Task: estimate the HSE06 result for HfO₂:Gd (6.25 cat%) in the monoclinic P21/c phase with compensating V_O on 1.56% of sites (stress-free, one quasi-random Hf30Gd2O63 cell) (remark: not checked against measurements).
Answer: mean electronic dielectric constant 4.21

Q: What does r2SCAN+rVV10 give for charge-compensated Yb-doped tetragonal Hf₀.₅Zr₀.₅O₂ (P42/nmc) with Yb on 18.8% of cation sites and vacancies on 4.69% of O sites (stress-free, one quasi-random Hf13Zr13Yb6O61 cell) (remark: not checked against measurements; nearer to cubic than to tetragonal)?
A: The mean electronic dielectric constant is 4.73.

Q: What does PBEsol give for Ce-doped t-ZrO₂ (P42/nmc, 9.38% Ce on cation sites) (stress-free, one quasi-random Zr29Ce3O64 cell) (remark: not checked against measurements)?
A: The mean electronic dielectric constant is 5.83.

Q: What does LDA give for polar orthorhombic (Pca21) Hf0.5Zr0.5O2 with Al on 6.25% of the cation sites, Si on 3.12% of the cation sites and compensating vacancies on 1.56% of the O sites (stress-free, one quasi-random Zr15Hf14Al2SiO63 cell) (remark: not checked against measurements)?
A: The mean electronic dielectric constant is 5.17.

Task: estimate the PBEsol result for layered Al-doped Pca2₁ ZrO₂, Al on 12.5% of cation sites filling adjacent cation planes ⊥ b in turn, with compensating vacancies on 3.12% of O sites (stress-free, Zr28Al4O62 cell) (remark: not checked against measurements; the polar phase is strongly distorted).
Answer: mean electronic dielectric constant 5.23

Q: What does LDA give for polar orthorhombic (Pca21) HfO2 with N on 1.56% of the anion sites and F on 1.56% of the anion sites (stress-free, Hf32O62NF cell) (remark: not checked against measurements)?
A: The mean electronic dielectric constant is 5.17.

Task: estimate the r2SCAN result for Ge:ZrO₂ (monoclinic P21/c, 12.5% cation substitution, adjacent cation planes ⊥ polar-phase a axis filled in sequence) (stress-free, Zr28Ge4O64 cell) (remark: not checked against measurements).
Answer: mean electronic dielectric constant 4.82

Task: estimate the r2SCAN+rVV10 result for Ge:ZrO₂, tetragonal P42/nmc, 3.12% cation-site substitution with 1.56% O-site vacancies that are not charge-compensated (stress-free, one quasi-random Zr31GeO63 cell) (remark: not checked against measurements).
Answer: mean electronic dielectric constant 5.16